Computed values

Q: What does DFT (PBEsol) give for TeMoO6 in P4/mbm (at 10 GPa)?
A: The volume per atom is 12.0 Å³ per atom.

Q: What does DFT (PBE) give for CuAl2 in P-3m1 (biaxially strained by +4.5% in the (11-20) plane)?
A: The lowest zone-center optical phonon frequency (negative if imaginary) is 123.1 cm^-1.

Task: estimate the DFT (PBEsol) result for K3NaCr2O8 in P-3m1 (at 3 GPa).
Answer: theoretical lowest direct band-gap energy E_dir 3.006 eV

Task: estimate the DFT (PBEsol) result for Al2PAs in R3m (+2% biaxial strain in the (0001) plane).
Answer: εs 11.3